Simulation summary

## Hf4TiN4 (space group I4/m, #87)
r2SCAN results
calculated density: 12.13 g/cm3
energy above the convex hull of competing phases: 53 meV per atom
E_coh: 7.19 eV atom⁻¹
density of states at the Fermi energy: 0.40 per eV per atom

## Ho2Ni3Ir (space group R-3m)
r2SCAN results
calculated density: 12.52 g/cm3
energy above the convex hull of competing phases: -11 meV per atom
density of states at the Fermi energy: 1.00 per eV per atom